With r²SCAN, we obtain for AgRuTeO6 (P-31c) an Ag-site V_zz of 0.58 ×10²¹ V/m², an Ag quadrupolar asymmetry parameter η_Q of 0.59, a Ru-site V_zz of 3.60 ×10²¹ V/m², a Ru quadrupolar asymmetry parameter η_Q of 0.07, a Ru quadrupolar coupling constant C_Q (absolute value) of 40.1 MHz and a highest pure quadrupole resonance frequency of ruthenium of 12.0 MHz.